{"compound": "monoclinic Ca₂HfZrSbP₃", "space_group": "No. 6", "system": "-0.5% biaxial strain parallel to (001)", "method": "r2SCAN meta-GGA", "electronic density of states near the Fermi level (within about 0.2 eV) [states/eV per atom]": 0.142, "elastic strain energy [meV per atom]": 0.500, "direction-averaged in-plane stress σip (positive for tension) [GPa]": -0.711}
{"compound": "tetragonal Mg₃Y₂Lu", "space_group": "No. 123", "method": "HSE06 hybrid DFT", "electronic density of states near the Fermi level (within about 0.2 eV) [states/eV per atom]": 0.874, "Hill shear modulus [GPa]": 28.25, "Young's modulus (Voigt–Reuss–Hill average) [GPa]": 70.02, "C11 [GPa]": 61.28, "C12 [GPa]": 36.04, "C13 [GPa]": 36.55}